Calculated properties

compound & symmetry & case & method & remark & result \\
\hline
tetragonal BaTiO3 & P4mm & Cr on Ba's site & G₀W₀@r2SCAN + r2SCAN relaxation energies & the perfect host is probably unstable at 0 K; less sure for a partly filled d or f shell; the host's gap is unsure; not converged with the cell's size; not checked against measurements & (4+/3+) thermodynamic transition level above the valence band edge 0.20 eV \\
decomposition of surface-bound HCO to surface-bound CH and oxygen adatom on Co(0001) & - & - & harmonic transition-state theory on r2SCAN+rVV10//rev-vdW-DF2 & the same calculation in rev-vdW-DF2 missed its lab check on barriers & log10 of the forward rate constant in s⁻¹ at 200 °C 5.2; log10 of the forward rate constant in s⁻¹ at 300 °C 6.5; log10 of the forward rate constant in s⁻¹ at 400 °C 7.5; log10(k_rev/s⁻¹) at 300 °C, per site at unit coverages 1.3 \\
gaseous MoCp2(NH2)⁺ & - & singlet, cation of: amidobis(cyclopentadienyl)molybdenum & ωB97X-D3(BJ) & - & Mo Hirshfeld charge 0.55 e; Hirshfeld group charge q(Cp) per ligand 0.23 e; Hirshfeld fragment charge of the amide (NH2) ligand -0.02 e \\
Si(100)-(2×1) surface with every surface dimer terminated by one H per atom & - & etch step (*Si)SiH3 + *Si-H → *Si-*Si + SiH4(g), where the two that stay were already bonded before the step (SiH4 leaving, with a neighbour's H; once the site has reacted with 2 H2), surface unit cell of 1.18 nm² & transition-state theory on RPBE//r2SCAN+rVV10 & r2SCAN+rVV10 missed its lab check on barriers; a lower path may exist & log10 of the first-order rate constant k (s⁻¹) for crossing the barrier at 25 °C -15.3; log10 of the first-order rate constant k (s⁻¹) for crossing the barrier at 250 °C -3.0; log10 of the first-order rate constant k (s⁻¹) for crossing the barrier at 600 °C 3.6 \\
B_P point defect in unsupported 1L black phosphorus & - & - & HSE06 & such sites, shapes and spins missed their lab check & total spin moment, charge state 0 0.0 μ_B; d(B–P) to the nearest neighbour at q = 0 1.84 Å; Bader charge of B for the defect in charge state 0 0.57 e; total spin moment, charge state -1 1 μ_B; d(B–P) to the nearest neighbour at q = -1 1.91 Å; Bader charge of B for the defect in charge state -1 0.57 e \\
amorphous InGaZnO4 with 6.9 OH per nm² & - & band of the bend of OH bonded to two Zn (the highest in wavenumber of 3 such; one mode per cell), 1.2 nm² cell & PBEsol & not checked against measurements; one small patch, and a learned potential made the glass & IR band intensity per simulation cell (electric field along the surface normal) 1.4 km/mol \\
a free-standing (211) film of 5 cation layers cut from antipolar orthorhombic (Pbca) ZrO2 & - & indexed on a 10.1 × 5.3 × 5.1 Å cell, in-plane lattice relaxed, with areas as cut, bare & r2SCAN+rVV10 & not checked against measurements & average bond length d_avg in cation layer 1 from the surface (mean of both sides of the slab) 2.118 Å; average bond length d_avg in cation layer 2 from the surface (mean of both sides of the slab) 2.140 Å; average bond length d_avg in cation layer 3 from the surface (mean of both sides of the slab) 2.141 Å \\
amorphous Si₃N₄ with 4.3×10¹⁴ cm⁻² NH₂ and 4.3×10¹⁴ cm⁻² NH & - & reaction [C6H4N3]* + Ru(EtCp)2 → EtCp* + [C6H4N3]Ru(EtCp) (Ru(EtCp)2 = bis(ethylcyclopentadienyl)ruthenium) at a full inhibitor layer of benzotriazole (bound by benzotriazole + NH2* → C6H4N3* + NH3; 3.4 per nm²), less one molecule per cell,, 1.16 nm² surface unit cell & r2SCAN+rVV10 & not checked against measurements; from a constrained structure, not a true saddle; its edge-sharing tetrahedra may be unusually reactive; one patch of a glass that a learned potential made; the slab has a lower form & ΔE‡ relative to the separated reactants 4.39 eV; activation energy from the adsorbed state 5.49 eV \\